Crystal, System, Theory, Remark, Result
N on O's site with added H near the interface of amorphous Al2O3 on amorphous InGaZnO4, 6.6 Å into the amorphous InGaZnO4 from interface 2, HISS, one site in one model; includes a wider rearrangement of the stack; an unsure charge correction; the passivant doesn't stay bonded at the defect; its depth differs with its charge; not checked against measurements, "ΔE_pass relative to H2 molecules, E_F at mid-gap of a-InGaZnO4 (negative = exothermic) -1.76 eV"
"H-decorated B_Si near the interface of SiO2 on Si(001), interface model 3", 7.7 Å from interface 1 on the Si side, r2SCAN meta-GGA, one site in one model; not checked against measurements, "E(products) − E(reactants) for passivation by atom exchange with molecular H2, with ε_F at silicon midgap 0.55 eV"
Si vacancy with added 4 H near the interface of SiO2 on the polar faces of 4H-SiC, "at a depth of 0.7 Å in 4H-SiC, measured from interface 1 between its Si face (0001) and SiO2", HISS, one site in one model; the defect moves or rebonds away from this site; includes a wider rearrangement of the stack; not checked against measurements, "defect passivation energy (products minus reactants) for a molecular H2 reservoir, with E_F midway between the VBM and CBM of 4H-SiC -6.24 eV"
"•N≡Si2Ga dangling bond with an added H, near the interface of Si3N4 on polar-face Al0.25Ga0.75N", "1.4 Å into a-Si3N4 from interface 1, where Si3N4 meets the metal-polar (0001) face of Al0.25Ga0.75N", r2SCAN meta-GGA, one site in one model; a lower structure may be missing; not checked against measurements, defect passivation energy with a reservoir of H2 molecules and a mid-gap Fermi level in Al0.25Ga0.75N (negative for an exothermic reaction) -1.24 eV